formula, space group, case, method, remark, result
tetragonal Sr2FeMoO6, P4/mmm, "P4/mmm ordered phase, 67% dissimilar pairs", r2SCAN meta-GGA, doubtful, average DOS within approximately ±0.4 eV of the Fermi level 0.197 states/eV per atom; spin polarisation in the vicinity of the Fermi level -64.69 %; largest single-site spin moment (m_max) 4.011 μB; energy relative to the ordered Fm-3m structure 38.57 meV/atom
tetragonal La2SnO2, I4/mmm, -, MACE-MPA-0 (machine-learned potential), -, elastic tensor component C44 23.35 GPa; Poisson's ratio (Voigt–Reuss–Hill average) 0.283; isotropic aggregate VP 4.353 km/s; aggregate shear-wave velocity VS 2.396 km/s; Debye temperature (elastic) 277.2 K
rhombohedral ordered Hg0.6Cd0.4Se, R-3m, -, r2SCAN meta-GGA, -, formation energy per atom -0.30 eV atom⁻¹
tetragonal TaZnTl2, P4/mmm, -, MACE-MPA-0 (machine-learned potential), -, bulk modulus B0 100 GPa